According to hybrid DFT (HSE06), Zr on the Si site next to B on the Si site in quartz (SiO<sub>2</sub>) [P3<sub>2</sub>21, #154] has a binding energy E<sub>b</sub> for B<sub>Si</sub><sup>0</sup> + Zr<sub>Si</sub><sup>0</sup> → (B<sub>Si</sub>–Zr<sub>Si</sub>)<sup>0</sup> (isolated defects minus complex) of 0.48 eV and a binding energy E<sub>b</sub> for B<sub>Si</sub><sup>-1</sup> + Zr<sub>Si</sub><sup>0</sup> → (B<sub>Si</sub>–Zr<sub>Si</sub>)<sup>-1</sup> (isolated defects minus complex) of 0.31 eV.
At the hybrid DFT (HSE06) level, Tb on the Cd site in CdInAsS [R3m, #160] (remark: 4f levels left out) shows a (+1/0) charge transition level above the VBM of 0.91 eV and a (+1/0) charge transition level below the CBM of 0.00 eV.
At the hybrid DFT (HSE06) level, S at a substitutional site next to Al at a substitutional site in diamond cubic Si [Fd-3m, #227] (remark: at or just beyond a band edge in HSE06) shows a (0/-1) charge transition level above the VBM of 1.23 eV and a (0/-1) charge transition level below the CBM of -0.09 eV.
According to DFT (r2SCAN), Ag<sub>3</sub>AuF<sub>12</sub>(1 -1 0) surface [P-1, #2] (outermost layer F, subsurface F and F) has a shift of the outer F atoms toward the vacuum, relative to the slab midplane of 0.02 Å.
At the hybrid DFT (HSE06) level, SrCr<sub>2</sub>(P<sub>2</sub>O<sub>7</sub>)<sub>2</sub>(-1 1 2) surface [P-1, #2] (outermost layer O, subsurface a half-occupied layer of O and O, from the bulk band edges) shows an ionisation energy of 9.11 eV.
According to hybrid DFT (HSE06), the (001) surface of As2TeSe2 [C2/m] (ending in As over Se and Te, from the bulk band edges) has an ionisation energy of 5.05 eV.
At the DD-RSH-CAM level, Ta on the C site in Si<sub>2</sub>(CN<sub>2</sub>)N<sub>2</sub> [Aea2, #41] (remark: further charges may be stable) shows a PL FWHM (300 K, hole capture, initial charge 0) of 1.08 eV.
According to DD-RSH-CAM, Cl on the O site in scheelite-type RbIO<sub>4</sub> has a (+1/-1) charge transition level above the VBM of 4.62 eV and a (+1/-1) charge transition level below the CBM of 3.15 eV.